DFT results

Compound; Case; Functional; Remark; Harmonic wavenumber of the highest localised defect vibration (host immobilised) [cm^-1]; Bader charge of that N [e]
nitrogen substituting for oxygen in amorphous indium zinc oxide with In:Zn = 2:1; charge q = -1, nitride species, bond distances in Å: N-Zn 2.03, N-In 2.13, N-In 2.14, N-In 2.19; r²SCAN; a learned potential made the glass; 574; -1.51